Computed values

Crystal & Symmetry & Method & Result \\
\hline
AlSbO4 & Cmmm & r²SCAN & hole effective mass along a 1.1 m0; hole effective mass along b 1.5 m0; m*h,∥c 1.8 m0 \\
Ta5W3 & P4/mmm & r²SCAN & real part of the dielectric function at 633 nm 1.7; imaginary permittivity ε″ at 633 nm 20 \\